Simulation summary

Within rev-vdW-DF2, Mo((CH3)3CN) adsorbed on Mo/N-terminated β-Mo2N(001) (remark: the program warned about an electronic state) is found to have a net Bader charge on the adsorbate of -0.35 e, a work function change on adsorption (one adsorbate per 1.08 nm²) of -0.60 eV and a highest harmonic wavenumber of the adsorbate of 3015 cm-1.

Within rev-vdW-DF2, cyclo[CH2CH2CH2CH2CH] adsorbed on Si-terminated C49-TiSi2(021) (axes a < c < b) is found to have a net Bader charge on the adsorbate of -0.66 e, a work function change on adsorption (one adsorbate per 1.36 nm²) of -0.43 eV and a highest harmonic wavenumber of the adsorbate of 3008 cm-1.